DFT results

Ga3Al2Sb5 (Cm), neutral Sb vacancy (site 3 of 5), 30-atom cell / PBE / calculated gap between filled and empty levels: 0.000 eV
CdSiN2 (R3m) / SCAN / calculated gap between filled and empty levels: 0.000 eV
In2PAs (P213) / PBE / calculated gap between filled and empty levels: 0.000 eV
CrMoS4 (P-6m2), neutral Cr on the S site (Cr_{S}) (next to 3 Cr), calculated in a cell of 24 atoms / rVV10 (remark: doubtful) / calculated gap between filled and empty levels: 0.000 eV
AsCd2Cl (P3m1), at a (0001) biaxial strain of -1.2%, indices referred to the ordered structure's axes / PBE+D3(BJ)+U / calculated gap between filled and empty levels: 0.000 eV
HfZrSnSe6 (P3m1), Bi substituting for Se (site 6 of 6), 1 in 24 / PBE+D3(BJ) (remark: doubtful: the moment doesn't fit the electron count, so bands are partly filled on this k-mesh) / calculated gap between filled and empty levels: 0.000 eV
Hg2O4S (P2/c), neutral S vacancy (V_{S}), calculated in a cell of 28 atoms / HSE06@PBE / calculated gap between filled and empty levels: 2.040 eV
PbCdTe2 (R-3m), neutral Pb vacancy, 28-atom cell / PBEsol0 / calculated gap between filled and empty levels: 0.862 eV